[PBE] GaAl2N3 (space group Cm), ε_biax = +1% in the (001) plane, all other strains zero: electron effective mass m* = 0.25 m_e
[LDA] K2Te (space group Fm-3m): bulk modulus = 17 GPa
[PBEsol] Nb2TiMoO8 (space group Cm) (remark: not the ground state): DOS within ~0.4 eV of EF = 0.392 states/eV per atom, spin polarisation near the Fermi level = 5.10 %, max. atomic spin moment ms = 0.462 Bohr magnetons
[PBEsol] Cr3Mn3Ir2 (space group P-6m2): calculated band gap = 0.00 eV
[PBE] InGaAlSb3 (space group Imm2), +2% isotropic strain within the (100) plane: strain-induced change in total energy = 6.529 meV/atom, ⟨σ∥⟩ (tension positive) = 1.676 GPa
[r2SCAN] GaAl2AsSb2 (space group Imm2), at 1.5 GPa (remark: without LO-TO splitting): maximum zone-center phonon frequency (no LO-TO splitting) = 362 cm-1
[SevenNet-0 (machine-learned potential)] Ti3Cu2Al (space group Pmmn), +0.8% [010] uniaxial strain: volume per atom = 15.1 Å3/atom
[MACE-MPA-0 (machine-learned potential)] Fe2PtNi (space group Cmmm), -3% biaxial strain in the (010) plane: volume per atom = 12.6 Å3/atom
[PBEsol] BaMnPAs (space group I4/mmm): E_form = -0.74 eV per atom
[LDA] Cs2PdAgF6 (space group Fm-3m): E_form = -2.24 eV per atom
[PBEsol] ThCr2Si2-type LaPd2As2: DOS within ~0.2 eV of EF = 0.340 states/eV per atom
[PBEsol] LaYO3 (space group P3m1), at 20 GPa: volume per atom = 12.9 Å3/atom
[PBEsol] LaCu2AlO4 (space group C2/m): volume per atom = 13.7 Å3/atom
[r2SCAN] CaAg2O2 (space group I4_1/amd): E_form = -1.27 eV per atom
[RPBE] PtNi7Si8 (space group Cm), at 7.5 GPa: DOS within ~0.4 eV of EF = 0.283 states/eV per atom
[PET-OMat-S+D3(BJ) (machine-learned potential)] Mo4SSe5Te2 (space group P3m1), +1.6% isotropic strain within the (0001) plane: volume per atom = 20.9 Å3/atom
[PBE] half-Heusler PdMnSb (space group F-43m): calculated band gap = 0.00 eV
[PBEsol] CoPtNi6 (space group P4/mmm): net spin moment = 0.74 Bohr magnetons per atom
[PBE] ZrSiO4 (space group Pmmm): E_form = -2.71 eV per atom [experimental value: ZrSiO4 (zircon, I41/amd): formation enthalpy -2033.4 kJ/mol (298 K)]
[HSE06@PBE] In3GaSe3S (space group P3m1), +2.25% biaxial strain in the (0001) plane, other dimensions held: calculated direct band gap = 0.725 eV
[PET-OMat-S (machine-learned potential)] In6GaAlN8 (space group P3m1), -4.5% [0001] uniaxial strain: strain-induced change in total energy = 18.41 meV/atom, σ (uniaxial, tension positive) = -8.476 GPa
[PBEsol] Li8PtO6 (space group R-3): volume per atom = 8.4 Å3/atom
[PBEsol] Zn2SiMoO7 (space group Cm): volume per atom = 12.0 Å3/atom
[PBE] Ag3CdNiSe4 (space group P-43m), magnetic moments reversed on every other (111) plane: net spin moment = 0.00 Bohr magnetons per atom